DFT results

non-crystalline La2O3, Cu at the La position, site-averaged, EF at VBM, μ from fcc Cu and dhcp La; DFT (r2SCAN) (remark: the same calculation in HSE06 failed its lab check; a learned potential made the glass); formation energy (charge -1): 8.29 eV; formation energy (charge -2): 9.75 eV
orthorhombic HgCu2GeSe2S2 [Fmm2, no. 42]; HSE06 + spin-orbit coupling; undoped Seebeck coefficient (a, 600 K): -427 μV/K; undoped Seebeck coefficient (a, 900 K): -272 μV/K; undoped Seebeck coefficient (b, 600 K): -534 μV/K; undoped Seebeck coefficient (b, 900 K): -343 μV/K; undoped Seebeck coefficient (c, 600 K): -479 μV/K; undoped Seebeck coefficient (c, 900 K): -309 μV/K
orthorhombic In4IrY [Cmcm, no. 63], 193Ir Mössbauer spectrum; DFT (r2SCAN); quadrupole splitting (Ir): 1.45 mm/s; field gradient Vzz (Ir): 9.29 ×10²¹ V/m²; field gradient's asymmetry (Ir): 0.23
monoclinic CrNaRb2I6 [C2/m, no. 12]; r²SCAN+U+rVV10; hole mass (along b): 0.98 m_e; hole mass (at 13° from a): 1.0 m_e; hole mass (at 13° from the normal to the ab plane): 6.7 m_e
orthorhombic Zn14AuAg [Amm2, no. 38], 197Au Mössbauer spectrum; DFT (r2SCAN); quadrupole splitting (Au): -0.41 mm/s; field gradient Vzz (Au): -3.55 ×10²¹ V/m²; field gradient's asymmetry (Au): 0.75
ErRe2 [P63/mmc]; DFT (r2SCAN); width of hyperbolic range: 0.00 eV
monoclinic Bi2O3(10-1) on a cubic PbS(111) substrate; r²SCAN+rVV10 with HSE06 band edges (remark: this method missed its lab check); conduction offset (film less substrate): 0.57 eV
orthorhombic palladium tetrafluoride [Fdd2, no. 43]; DFT (r2SCAN); rms displacement along one axis at 0 K (Pd): 0.035 Å; rms displacement along one axis at 0 K (F): 0.064 Å
monoclinic OsSeS [P21/c, no. 14]; DFT (r2SCAN); field gradient Vzz (Os): 12.4 ×10²¹ V/m²; field gradient's asymmetry (Os): 0.93; quadrupole coupling size (Os): 258 MHz; highest NQR line (Os): 146 MHz
orthorhombic Pd4FeNb [Pmmm, no. 47]; r²SCAN + spin-orbit coupling; magnetic anisotropy constant: 0.080 MJ/m³; magnetic anisotropy energy: 0.045 meV per magnetic atom
CuPtRhS4 [Imma], holes; HSE06 + spin-orbit coupling; Seebeck coefficient at 600 K (doping 1e+18 per cm³): 830 μV/K; Seebeck coefficient at 600 K (doping 1e+19 per cm³): 632 μV/K; Seebeck coefficient at 600 K (doping 1e+20 per cm³): 433 μV/K; Seebeck coefficient at 600 K (doping 1e+21 per cm³): 233 μV/K
wurtzite indium(III) antimonide, Sb-on-In antisite; DD-RSH-CAM; transition level above valence band (+2/+1): 0.20 eV; transition level below conduction band (+2/+1): 0.25 eV; transition level above valence band (+1/0): 0.39 eV; transition level below conduction band (+1/0): 0.06 eV